Relaxed structures from a DFT study of randomly placed As atoms on Cu sites in Cu (Fm-3m); 2.9 per 100 lattice sites

They can include metastable forms, forms that only their symmetry keeps from distorting, and reference structures, such as a clean host or a free molecule. Many lattices were held, and may come from another functional. Learned potentials proposed many of the starting structures, and made any amorphous part.

A periodic cell (6 As and 202 Cu atoms), relaxed in PBEsol with the lattice free:
208
Lattice="3.5875 -8.9396 8.9213 3.5849 -7.1564 -10.7092 12.5494 5.3641 0.003" pbc="T T T"
Cu 5.362 -7.128 -8.909
Cu 10.753 -5.358 -8.89
Cu 7.181 -5.275 -8.858
Cu 16.138 -3.551 -8.92
Cu 8.985 -3.536 -8.9
Cu 12.532 -3.545 -8.906
Cu 14.338 -1.76 -8.914
Cu 14.333 0.004 -7.151
Cu 5.347 -8.956 -7.101
Cu 9.006 -8.958 -7.098
Cu 3.587 -7.155 -7.141
Cu 7.179 -7.15 -7.107
Cu 10.761 -7.166 -7.127
Cu 5.384 -5.362 -7.136
Cu 8.975 -5.365 -7.121
Cu 12.529 -5.373 -7.1
Cu 16.15 -5.383 -7.105
Cu 10.76 -3.572 -7.122
Cu 14.34 -3.564 -7.113
Cu 7.185 -3.548 -7.12
Cu 12.546 -1.783 -7.131
Cu 5.387 -7.163 -5.352
Cu 3.608 -5.384 -5.398
Cu 7.184 -5.375 -5.363
Cu 5.395 -3.586 -5.374
Cu 8.973 -3.58 -5.355
Cu 7.187 -1.785 -5.363
Cu 10.751 -1.791 -5.355
Cu 14.337 -1.819 -5.372
Cu 12.517 -0.001 -5.377
Cu 5.369 -10.747 -5.337
Cu 8.971 -10.742 -5.345
Cu 7.173 -8.956 -5.33
Cu 10.766 -8.956 -5.339
Cu 8.973 -7.165 -5.345
Cu 12.545 -7.167 -5.342
Cu 16.127 -7.167 -5.342
Cu 10.757 -5.374 -5.345
Cu 14.341 -5.38 -5.326
Cu 12.545 -3.586 -5.346
Cu 16.129 -3.589 -5.342
Cu 8.947 -12.488 -3.575
Cu 7.163 -10.727 -3.569
Cu 10.759 -10.725 -3.567
Cu 14.355 -10.69 -3.573
Cu 8.97 -8.953 -3.566
Cu 5.377 -8.949 -3.569
Cu 12.549 -8.942 -3.563
Cu 16.142 -8.93 -3.563
Cu 3.609 -7.186 -3.574
Cu 7.186 -7.169 -3.574
Cu 10.755 -7.164 -3.563
Cu 14.339 -7.162 -3.56
Cu 17.923 -7.151 -3.564
Cu 5.412 -5.39 -3.584
Cu 8.967 -5.378 -3.575
Cu 12.541 -5.378 -3.564
Cu 16.132 -5.376 -3.556
Cu 3.606 -3.63 -3.646
Cu 7.189 -3.598 -3.586
Cu 10.747 -3.592 -3.57
Cu 14.337 -3.606 -3.563
Cu 5.421 -1.799 -3.618
Cu 8.963 -1.802 -3.576
Cu 12.512 -1.828 -3.571
Cu 7.182 -0.02 -3.592
Cu 10.734 -0.007 -3.581
As 14.32 -0.029 -3.582
Cu 12.515 1.813 -3.585
As 3.579 -1.925 -1.909
Cu 8.891 -14.213 -1.778
Cu 7.146 -12.483 -1.779
Cu 10.759 -12.474 -1.778
Cu 14.375 -12.452 -1.758
Cu 5.372 -10.72 -1.781
Cu 8.961 -10.723 -1.779
Cu 12.559 -10.713 -1.775
Cu 16.15 -10.701 -1.78
Cu 19.7 -10.717 -1.778
Cu 7.175 -8.948 -1.785
Cu 10.759 -8.946 -1.78
Cu 14.345 -8.932 -1.778
Cu 17.933 -8.923 -1.776
Cu 5.392 -7.173 -1.79
Cu 8.967 -7.166 -1.786
Cu 12.546 -7.157 -1.782
Cu 16.138 -7.148 -1.778
Cu 3.607 -5.413 -1.774
Cu 7.189 -5.392 -1.789
Cu 10.751 -5.381 -1.785
Cu 14.337 -5.373 -1.78
Cu 1.743 -3.604 -1.774
Cu 5.424 -3.638 -1.798
Cu 8.964 -3.6 -1.79
Cu 12.538 -3.596 -1.786
Cu 16.135 -3.585 -1.781
Cu 7.192 -1.821 -1.79
Cu 10.746 -1.815 -1.79
Cu 14.331 -1.833 -1.765
Cu 5.374 -0.01 -1.798
Cu 8.995 -0.029 -1.789
Cu 12.509 -0.029 -1.768
Cu 10.771 1.788 -1.803
Cu 12.526 3.595 -1.783
Cu 7.165 -14.284 0.013
Cu 8.955 -12.48 0.016
Cu 7.167 -10.713 0.01
Cu 10.763 -10.719 0.01
Cu 14.354 -10.704 0.013
Cu 5.38 -8.939 0.003
Cu 8.97 -8.944 0.001
Cu 12.552 -8.937 0.001
Cu 16.135 -8.924 0.001
Cu 3.585 -7.172 -0.004
Cu 7.179 -7.168 -0.002
Cu 10.759 -7.156 -0.002
Cu 14.339 -7.147 -0.001
Cu 17.924 -7.138 0.009
Cu 5.392 -5.398 -0.002
Cu 8.966 -5.38 -0.001
Cu 12.544 -5.368 -0.004
Cu 16.131 -5.36 0.001
Cu 3.589 -3.647 -0.005
Cu 7.181 -3.602 -0.001
Cu 10.747 -3.598 -0.002
Cu 14.336 -3.585 -0.001
Cu 1.779 -1.785 0.003
Cu 5.402 -1.814 -0.006
Cu 8.97 -1.815 -0.001
Cu 12.536 -1.813 0
Cu 7.19 -0.031 0.015
Cu 10.745 -0.038 -0.014
Cu 14.333 -0.033 0.017
As 3.568 0.293 -0.001
Cu 8.964 1.794 0.005
Cu 12.563 1.782 -0.01
Cu 5.433 1.887 0.025
Cu 10.744 3.608 -0.014
Cu 7.171 -12.509 1.783
Cu 5.368 -10.716 1.777
Cu 8.97 -10.716 1.787
Cu 12.562 -10.714 1.791
Cu 7.177 -8.936 1.783
Cu 10.765 -8.937 1.778
Cu 14.34 -8.934 1.779
Cu 5.384 -7.161 1.783
Cu 8.972 -7.154 1.779
Cu 12.553 -7.145 1.777
Cu 16.123 -7.145 1.776
Cu 3.588 -5.409 1.789
Cu 7.185 -5.386 1.786
Cu 10.758 -5.365 1.778
Cu 14.337 -5.356 1.775
Cu 1.776 -3.628 1.793
Cu 5.417 -3.634 1.784
Cu 8.96 -3.593 1.784
Cu 12.545 -3.585 1.782
Cu 16.131 -3.568 1.78
Cu 7.189 -1.803 1.782
Cu 10.748 -1.825 1.789
Cu 14.334 -1.805 1.785
Cu 5.404 0.014 1.796
Cu 8.946 -0.026 1.794
Cu 12.552 -0.047 1.79
As 10.766 1.787 1.796
As 3.602 -1.919 1.901
Cu 7.171 -10.727 3.537
Cu 10.766 -7.148 3.54
Cu 17.914 -7.128 3.524
Cu 5.373 -8.93 3.552
Cu 8.974 -8.936 3.554
Cu 12.553 -8.935 3.559
Cu 3.579 -7.151 3.567
Cu 7.176 -7.148 3.562
Cu 14.339 -7.143 3.555
Cu 5.388 -5.379 3.573
Cu 8.975 -5.362 3.562
Cu 12.554 -5.353 3.558
Cu 16.121 -5.351 3.551
Cu 3.588 -3.65 3.633
Cu 7.181 -3.583 3.566
Cu 10.756 -3.577 3.565
Cu 14.342 -3.568 3.564
Cu 8.961 -1.796 3.572
Cu 12.543 -1.801 3.574
Cu 10.749 -0.033 3.599
Cu 14.328 -0.025 3.581
Cu 5.338 -10.704 5.308
Cu 7.175 -8.916 5.314
Cu 5.369 -7.143 5.34
Cu 8.955 -7.141 5.317
Cu 12.576 -7.142 5.316
Cu 7.179 -5.34 5.332
Cu 10.769 -5.33 5.326
Cu 14.34 -5.348 5.344
Cu 8.971 -3.564 5.345
Cu 12.553 -3.565 5.35
Cu 16.127 -3.56 5.348
Cu 3.578 -5.383 5.368
Cu 10.757 -1.788 5.358
Cu 14.338 -1.788 5.358
Cu 5.351 -8.903 7.125
Cu 3.574 -7.137 7.138
Cu 7.157 -7.055 7.077
As 10.775 -7.136 7.121
Cu 8.965 -5.298 7.13
Cu 12.584 -5.321 7.133
Cu 14.343 -3.551 7.138

A periodic cell (6 As and 202 Cu atoms), relaxed in PBEsol with the lattice free:
208
Lattice="3.5708 -7.1498 -10.7267 -10.7272 3.5724 -7.1544 7.1486 10.7212 -3.5709" pbc="T T T"
Cu -1.796 3.565 -19.654
Cu -0.021 5.358 -19.654
Cu -3.583 1.784 -19.647
Cu -5.372 -1.792 -17.866
Cu -3.588 -0.002 -17.86
Cu -1.797 1.78 -17.865
Cu -3.582 3.571 -17.876
Cu -0.013 3.558 -17.873
Cu 1.768 5.348 -17.873
Cu -1.801 5.351 -17.877
Cu -0.024 7.141 -17.882
Cu 5.348 5.347 -17.834
Cu -5.382 -3.579 -16.078
Cu -7.164 -1.791 -16.093
Cu -3.592 -1.793 -16.077
Cu -5.378 0.001 -16.094
Cu -1.803 -0.002 -16.071
Cu -3.583 1.79 -16.094
Cu -0.014 1.785 -16.074
Cu 3.579 1.776 -16.068
Cu -1.801 3.572 -16.093
Cu 1.779 3.561 -16.085
Cu 5.362 3.56 -16.077
Cu -0.014 5.349 -16.102
Cu 3.564 5.343 -16.088
Cu -3.585 5.356 -16.101
Cu -1.807 7.142 -16.107
Cu 1.774 7.136 -16.121
Cu -0.02 8.934 -16.115
Cu 1.781 -0.012 -16.041
Cu -0.038 7.139 -14.353
Cu 1.76 8.934 -14.358
Cu -3.584 -3.581 -14.299
Cu -0.008 -3.582 -14.281
Cu -5.381 -1.787 -14.313
Cu -1.798 -1.787 -14.29
Cu 1.791 -1.793 -14.283
Cu -7.166 0.004 -14.323
Cu -3.586 0.002 -14.329
Cu -0.007 -0.001 -14.293
Cu 3.586 -0.002 -14.285
Cu -5.373 1.793 -14.322
Cu -1.794 1.791 -14.307
Cu 1.786 1.786 -14.3
Cu 5.368 1.781 -14.29
Cu -3.584 3.58 -14.319
Cu -0.008 3.571 -14.308
Cu 3.579 3.565 -14.303
Cu 7.146 3.566 -14.295
Cu 10.707 3.573 -14.288
Cu 1.776 5.325 -14.328
Cu 5.366 5.349 -14.304
Cu -1.801 5.356 -14.318
Cu -3.597 7.144 -14.329
Cu 3.594 7.121 -14.332
Cu -1.811 8.939 -14.347
Cu -5.395 0.01 -12.569
Cu -3.58 1.817 -12.559
Cu -1.827 7.135 -12.56
Cu -3.635 8.944 -12.565
Cu 0.002 8.963 -12.573
Cu -1.812 10.795 -12.588
Cu -0.004 -5.369 -12.501
Cu -1.788 -3.578 -12.513
Cu 1.787 -3.576 -12.505
Cu -3.584 -1.81 -12.55
Cu 0.002 -1.786 -12.515
Cu 3.579 -1.786 -12.505
Cu -1.771 0.005 -12.543
Cu 1.792 0.001 -12.521
Cu 5.367 -0.003 -12.506
Cu -7.161 1.797 -12.545
Cu 0.001 1.788 -12.523
Cu 3.582 1.783 -12.517
Cu 7.15 1.783 -12.505
Cu -5.371 3.583 -12.541
Cu -1.793 3.576 -12.528
Cu 1.789 3.553 -12.522
Cu 5.369 3.566 -12.515
Cu 8.927 3.57 -12.508
Cu -0.033 5.342 -12.523
Cu 3.6 5.327 -12.518
Cu -3.587 5.364 -12.529
Cu 7.15 5.352 -12.514
Cu -5.365 7.146 -12.521
As 1.784 7.143 -12.528
Cu 5.388 7.138 -12.522
As -1.816 9.045 -10.866
Cu -7.177 0.017 -10.768
Cu -8.952 1.81 -10.759
Cu -5.393 1.825 -10.772
Cu 1.778 -5.362 -10.719
Cu 0.006 -3.577 -10.735
Cu 3.571 -3.574 -10.721
Cu -1.759 -1.806 -10.735
Cu 1.79 -1.788 -10.731
Cu 5.358 -1.787 -10.722
As -3.576 0.008 -10.738
Cu 0.023 0.003 -10.739
Cu 3.576 -0.003 -10.734
Cu -1.762 1.82 -10.745
Cu 1.801 1.783 -10.737
Cu 5.362 1.783 -10.731
Cu -7.158 3.586 -10.743
Cu -3.583 3.599 -10.74
Cu 0.012 3.574 -10.739
Cu 3.58 3.571 -10.735
Cu 7.146 3.568 -10.727
Cu -1.79 5.333 -10.744
Cu 1.792 5.34 -10.71
Cu -5.374 5.365 -10.732
Cu 5.369 5.353 -10.732
Cu 8.924 5.361 -10.73
Cu -3.604 7.131 -10.729
Cu -0.028 7.139 -10.707
Cu 3.614 7.135 -10.708
Cu 7.149 7.145 -10.731
Cu -5.388 8.928 -10.717
Cu 1.803 8.922 -10.699
Cu 0.005 10.737 -10.725
Cu -3.633 10.758 -10.728
Cu -1.822 12.533 -10.722
Cu -5.382 0.007 -8.955
Cu -7.183 1.808 -8.978
Cu 0.017 1.791 -8.966
Cu 3.582 1.786 -8.954
Cu -5.381 3.596 -8.959
Cu 5.359 3.57 -8.952
Cu 7.136 5.362 -8.951
Cu 1.782 -3.576 -8.945
Cu -3.543 -1.794 -8.928
Cu 0.007 -1.79 -8.95
Cu 3.569 -1.784 -8.948
Cu -1.754 0.008 -8.926
Cu 1.797 0.001 -8.95
Cu 5.358 -0.001 -8.949
Cu -3.554 1.823 -8.947
Cu -8.949 3.578 -8.94
Cu -1.778 3.557 -8.931
Cu 1.807 3.565 -8.941
Cu -3.622 5.324 -8.922
Cu 0.047 5.32 -8.928
Cu -7.158 5.361 -8.928
Cu 3.582 5.357 -8.944
Cu -5.391 7.149 -8.927
Cu 1.811 7.141 -8.911
Cu 5.36 7.145 -8.94
Cu -3.591 8.93 -8.921
Cu 0.001 8.929 -8.911
Cu 3.582 8.927 -8.924
Cu -1.799 10.743 -8.92
Cu 1.775 10.686 -8.891
Cu -0.032 12.506 -8.899
As -1.799 7.008 -8.789
Cu -1.778 -1.791 -7.154
Cu 1.784 -1.786 -7.167
Cu 0.012 -0.022 -7.178
Cu 3.573 0.004 -7.168
Cu -1.782 1.791 -7.16
Cu 1.82 1.789 -7.181
Cu 5.361 1.785 -7.169
Cu 0.029 3.588 -7.154
Cu 3.587 3.573 -7.156
Cu 5.348 5.36 -7.167
Cu 7.132 7.156 -7.17
Cu -3.549 -0.02 -7.128
As -5.365 1.801 -7.141
Cu -7.185 3.594 -7.14
Cu -3.564 3.589 -7.121
Cu -1.778 5.291 -7.059
Cu -5.383 5.371 -7.129
Cu 1.814 5.352 -7.133
Cu -3.621 7.138 -7.088
Cu 0.046 7.133 -7.086
Cu 3.582 7.147 -7.141
Cu -1.791 8.937 -7.101
Cu 1.791 8.926 -7.127
Cu 5.358 8.936 -7.147
Cu -0.01 10.705 -7.132
Cu 3.573 10.71 -7.132
Cu 1.776 -3.567 -5.385
Cu -0.005 -1.799 -5.375
Cu -1.8 -0.017 -5.352
Cu 1.809 -0.011 -5.378
As 0.018 1.791 -5.35
Cu 3.598 1.791 -5.371
Cu 1.831 3.591 -5.351
Cu 3.589 5.359 -5.355
Cu 5.347 7.157 -5.365
Cu 3.576 8.932 -5.351
Cu 7.132 8.947 -5.366
Cu -3.582 1.777 -5.317
Cu -5.376 3.593 -5.318
Cu -1.804 3.573 -5.321
Cu -3.586 5.352 -5.329
Cu 0.021 5.365 -5.324
Cu 1.811 7.142 -5.341
Cu 5.357 10.719 -5.349
Cu -0.003 -0.016 -3.552
Cu 3.577 3.571 -3.566
Cu 1.806 5.361 -3.556
Cu 3.582 7.146 -3.561
Cu 5.351 8.941 -3.566
Cu -1.809 1.782 -3.53
Cu 1.812 1.786 -3.544
Cu 0.014 3.591 -3.532
Cu 0.001 1.785 -1.755
Cu 1.796 3.573 -1.77

A periodic cell (6 As and 202 Cu atoms), relaxed in PBEsol with the lattice free:
208
Lattice="-0.0089 7.1372 10.7213 -0.0039 -10.7099 7.1503 14.369 -0.0019 -0.0104" pbc="T T T"
Cu 14.367 -0.001 -0.01
As 3.723 -1.782 1.645
Cu 14.359 -1.783 1.738
Cu 7.216 -1.784 1.768
Cu 10.727 -1.782 1.753
Cu 1.789 0.003 1.781
Cu 5.441 0.041 1.77
Cu 8.971 0.01 1.776
Cu 12.559 0.016 1.76
Cu 1.81 -5.354 3.579
Cu 8.968 -5.36 3.572
Cu 12.546 -5.364 3.595
Cu 5.399 -5.35 3.569
Cu 3.612 -3.575 3.58
Cu 7.191 -3.578 3.569
Cu 10.73 -3.598 3.573
Cu 14.347 -3.633 3.582
Cu 5.437 -1.786 3.58
Cu 8.953 -1.787 3.574
As 12.513 -1.787 3.576
Cu 3.612 0.004 3.583
Cu 7.191 0.006 3.572
Cu 10.732 0.029 3.573
Cu 14.341 0.064 3.579
Cu 1.803 1.784 3.574
Cu 5.396 1.78 3.575
Cu 8.973 1.789 3.572
Cu 12.547 1.808 3.572
As 1.71 -1.781 3.72
Cu 1.8 -7.12 5.397
Cu 5.4 -7.132 5.358
Cu 8.972 -7.138 5.361
Cu 12.552 -7.149 5.386
Cu 3.602 -5.351 5.363
Cu 7.184 -5.357 5.363
Cu 10.757 -5.361 5.369
Cu 14.351 -5.371 5.376
Cu 1.784 -3.607 5.417
Cu 5.395 -3.57 5.359
Cu 8.963 -3.576 5.366
Cu 12.548 -3.601 5.396
Cu 3.613 -1.786 5.403
Cu 7.183 -1.788 5.363
Cu 10.735 -1.789 5.39
Cu 1.78 0.039 5.416
Cu 5.394 -0.006 5.358
Cu 8.967 0 5.362
Cu 12.549 0.029 5.394
Cu 3.598 1.774 5.363
Cu 7.184 1.779 5.36
Cu 10.761 1.789 5.363
Cu 14.35 1.797 5.374
Cu 1.794 3.541 5.39
Cu 5.397 3.561 5.36
Cu 8.974 3.566 5.356
Cu 12.553 3.572 5.361
Cu 14.315 -1.789 5.461
Cu 5.408 -8.913 7.136
Cu 8.974 -8.918 7.14
Cu 12.551 -8.931 7.148
Cu 3.604 -7.143 7.146
Cu 7.186 -7.139 7.145
Cu 10.757 -7.144 7.15
Cu 1.799 -5.372 7.147
Cu 5.398 -5.359 7.146
Cu 8.966 -5.362 7.148
Cu 7.177 -3.577 7.145
Cu 5.396 -1.787 7.145
Cu 8.964 -1.791 7.148
Cu 7.183 -0.005 7.139
Cu 10.753 0.001 7.148
Cu 5.398 1.775 7.138
Cu 8.972 1.785 7.142
Cu 3.602 3.558 7.145
Cu 7.188 3.563 7.134
Cu 10.763 3.57 7.144
Cu 1.798 -8.925 7.166
Cu 14.359 -7.152 7.151
Cu 12.544 -5.366 7.155
Cu 3.603 -3.577 7.153
Cu 10.75 -3.58 7.153
Cu 14.349 -3.591 7.167
Cu 1.793 -1.781 7.187
Cu 12.533 -1.789 7.185
Cu 3.597 0.003 7.153
Cu 14.35 0.015 7.166
Cu 1.794 1.794 7.161
Cu 12.547 1.793 7.152
Cu 14.354 3.568 7.151
Cu 3.598 -8.911 8.939
Cu 7.191 -8.912 8.932
Cu 10.759 -8.924 8.929
Cu 14.358 -8.928 8.927
Cu 1.796 -7.162 8.912
Cu 5.396 -7.145 8.932
Cu 8.969 -7.142 8.934
Cu 12.553 -7.147 8.922
Cu 3.625 -5.367 8.915
Cu 7.182 -5.362 8.932
Cu 10.752 -5.364 8.931
Cu 14.333 -5.372 8.908
Cu 1.799 -3.565 8.909
Cu 5.393 -3.576 8.932
Cu 8.962 -3.581 8.929
Cu 12.546 -3.587 8.932
Cu 3.602 -1.787 8.926
Cu 7.18 -1.791 8.926
Cu 10.748 -1.792 8.931
Cu 14.355 -1.789 8.922
Cu 1.796 0.015 8.928
Cu 5.394 -0.006 8.921
Cu 8.966 -0.005 8.923
Cu 12.551 0.005 8.914
Cu 3.604 1.778 8.918
Cu 7.189 1.774 8.915
Cu 10.757 1.785 8.927
Cu 14.355 1.796 8.925
Cu 1.796 3.56 8.929
Cu 5.405 3.555 8.906
Cu 8.975 3.564 8.915
Cu 12.556 3.57 8.928
Cu 3.607 5.352 8.902
Cu 7.204 5.353 8.897
Cu 10.758 5.352 8.921
Cu 14.357 5.352 8.925
Cu 5.464 5.353 10.638
Cu 3.62 -7.161 10.732
Cu 14.334 -7.168 10.718
Cu 7.182 -7.147 10.723
Cu 10.756 -7.142 10.717
As 1.794 -5.365 10.717
Cu 5.409 -5.36 10.72
Cu 8.966 -5.36 10.719
Cu 12.538 -5.369 10.712
Cu 3.618 -3.552 10.715
Cu 7.181 -3.573 10.717
Cu 10.753 -3.58 10.712
Cu 14.338 -3.562 10.702
Cu 1.798 -1.769 10.69
Cu 5.397 -1.783 10.71
Cu 8.964 -1.791 10.711
Cu 12.55 -1.812 10.679
Cu 0.012 0.009 10.682
Cu 3.6 0.005 10.702
Cu 7.178 -0.006 10.704
Cu 10.74 -0.003 10.687
Cu 1.798 1.789 10.711
Cu 5.402 1.776 10.697
Cu 8.969 1.776 10.704
Cu 12.558 1.809 10.687
Cu 3.605 3.53 10.669
Cu -0.007 3.577 10.713
Cu 7.197 3.554 10.693
Cu 10.756 3.567 10.707
Cu 1.785 5.35 10.673
Cu 8.967 5.351 10.698
Cu 12.548 5.353 10.69
Cu 3.616 -5.361 12.537
Cu 7.183 -5.358 12.506
Cu 10.758 -5.36 12.503
Cu 14.335 -5.368 12.526
Cu 1.795 -3.575 12.507
Cu 5.397 -3.572 12.504
Cu 8.967 -3.577 12.499
Cu 12.549 -3.597 12.5
Cu 3.622 -1.781 12.475
Cu 7.179 -1.788 12.497
Cu 10.736 -1.814 12.495
Cu 14.355 -1.816 12.467
Cu 1.811 0.02 12.476
Cu 5.394 0.003 12.495
Cu 8.949 -0.006 12.496
As 12.568 -0.006 12.494
Cu 0.014 1.81 12.499
Cu 3.596 1.775 12.499
Cu 7.183 1.775 12.493
Cu 10.736 1.799 12.495
Cu 5.431 3.532 12.489
Cu 1.789 3.568 12.494
Cu 8.961 3.562 12.494
Cu 12.552 3.567 12.477
Cu 1.789 -5.375 14.319
Cu 5.401 -5.36 14.291
Cu 8.976 -5.357 14.282
Cu 12.548 -5.363 14.3
Cu 3.616 -3.584 14.289
Cu 7.189 -3.568 14.282
Cu 10.757 -3.576 14.29
Cu 14.33 -3.601 14.292
As 1.78 -1.778 14.301
Cu 5.411 -1.779 14.285
Cu 8.965 -1.788 14.284
Cu 12.534 -1.808 14.311
Cu 3.622 0.018 14.293
Cu 7.177 0.004 14.288
Cu 10.726 -0.008 14.313
Cu 14.357 0.017 14.318
Cu 1.787 -3.582 16.097
Cu 5.402 -3.558 16.058
Cu 8.971 -3.567 16.071
Cu 12.551 -3.574 16.077
Cu 3.616 -1.773 16.091
Cu 7.187 -1.776 16.069
Cu 10.752 -1.79 16.082
Cu 14.327 -1.789 16.107
Cu 7.192 -3.559 17.85
Cu 3.599 -3.529 17.825
Cu 10.752 -3.574 17.861
